Simulation summary

According to PBEsol on HSE06 geometries, Ge on Al's site next to a vacancy of Al in wurtzite AlN [P63mc] (charge 0, spin 1, about C1 symmetry, nucleus: Al with 4 N at 1.87 to 1.91 Å, 4.6 Å from the atom with the most spin) (remark: the isotropic part lacks core polarization) has an isotropic component of the aluminum-27 hyperfine interaction of -10.8 MHz and a ²⁷Al anisotropic hyperfine constant b (A∥ = a + 2b) of 0.45 MHz.
At the r²SCAN on HSE06 geometries level, a pair made of lanthanum on the aluminum site and magnesium on the aluminum site in corundum (Al₂O₃) (charge 0, spin 1/2, about C1 symmetry, nucleus: Al with 6 O at 1.85 to 1.97 Å, 1.86 Å from the atom with the most spin) (remark: the isotropic part lacks core polarization) shows an isotropic component of the aluminum-27 hyperfine interaction of -10.8 MHz and a ²⁷Al anisotropic hyperfine constant b (A∥ = a + 2b) of 0.62 MHz.